Computed values

CuAl$_3$As$_2$Se$_2$ (space group No. 115) by HSE06 → calculated smallest direct gap 2.071 eV